First-principles data

Formula  Symmetry  Functional  Remark  ΔE_mix vs. Pnma BiSF and Pnma SbSF [meV per atom]
BiSbS2F2  Pmn21  DFT (LDA)  doubtful: the cell and its end members may not have kept one structure  2.842